Ge3Si2C [P3m1], +2.4% biaxial strain in the (11-20) plane by GGA-PBEsol → density of states within about 0.2 eV of the Fermi level 0.103 states/eV per atom, energy relative to the unstrained cell 12.84 meV/atom, mean in-plane stress, positive in tension 4.549 GPa
Zn2SnTe2Se2 [P2, no. 3], under 6 GPa by HISS → volume 25.5 Å³/atom
LiCu2Ni [P4/mmm, no. 123] by PBEsol+DMFT → largest lasting moment of a d shell in the paramagnet 0.119 μB, largest instantaneous moment of a d shell 0.934 μB, mass enhancement of the quasiparticles 1.314
In4AlN5 [Imm2, no. 44], uniaxial strain ε = +1.2% along [010] by GGA-PBEsol → volume 14.4 Å³/atom